{"compound": "Sn₄PtS₂Se₈", "space_group": "P3m1", "system": "V_Se× center (site 7 of 8), supercell size: 45 atoms", "method": "r2SCAN+rVV10", "total spin moment per cell [μ_B]": 0.000, "maximum site-projected spin moment [μ_B]": 0.000}
{"compound": "Al3Ga2N3As2", "space_group": "C2", "method": "PET-MAD-S 1.6 (machine-learned potential)", "average volume per atom [Å³ per atom]": 15}
{"compound": "Sc₄Rh₂CoZn", "space_group": "R3̄m", "system": "Ti_Sc center (next to 1 Co, 4 Rh, 6 Sc and 3 Zn), 1 out of 16", "method": "hybrid DFT (HSE06)", "energy of substitution [eV]": 0.4}
{"compound": "FeRh₄Si₂(0001) slab", "space_group": "R3̄m", "system": "19.9 Å thick", "method": "DFT (r2SCAN)", "total magnetic moment per atom [Bohr magnetons per atom]": 0.7}